Within r²SCAN, Sr$_{2}$TaN$_{3}$ (C2/c, no. 15) is found to have an electronic contribution to the dielectric constant from r2SCAN of 5.33.

K$_{2}$CuTaSe$_{4}$ (Fddd, no. 70) was studied in r²SCAN, where its electronic contribution to the dielectric constant from r2SCAN equals 4.73.

KCu$_{2}$TaSe$_{4}$ (Ama2, no. 40) was studied in r²SCAN, where its electronic contribution to the dielectric constant from r2SCAN equals 5.57.

Within r²SCAN, RbCu$_{2}$TaSe$_{4}$ (Ama2, no. 40) is found to have an electronic contribution to the dielectric constant from r2SCAN of 5.45.